Simulation summary

Crystal  Symmetry  Method  Formation energy [eV per atom]
Lu2Ni5Zn12  R-3m  DFT-r2SCAN  -0.29
(H3O)Na3(SO4)2·H2O  P1  DFT-r2SCAN  -1.54